DFT results

a free-standing (101) film of 8 cation layers cut from polar orthorhombic (Pca21) Hf0.5Zr0.5O2 (polar axis c, Hf and Zr in alternate planes, 1×2 cell, with 1 × (F⁻ added on the positive face and O replaced by F on the negative face) per 74 Å² cell) was studied in r²SCAN+rVV10 (remark: not checked against measurements), where its spacing between cation layers 7 and 8 (counted from the polarization's positive face) equals 1.629 Å.